Al,F-codoped polar orthorhombic Hf0.5Zr0.5O2 (Pca2₁) with Al on 12.5% of cation sites and F on 6.25% of anion sites (stress-free, one quasi-random Hf14Zr14Al4O60F4 cell, single domain, axis 1 the long one and 3 along the polarization as counted from fluorite) was studied in HSE06 hybrid DFT (remark: not checked against measurements; a more distorted form of the stress-free polar phase is lower), where its elastic constant C11 equals 221 GPa, its elastic constant C22 equals 369 GPa, its elastic constant C33 equals 356 GPa, its elastic constant C23 equals 119 GPa, its elastic constant C13 equals 39 GPa and its elastic constant C12 equals 95 GPa.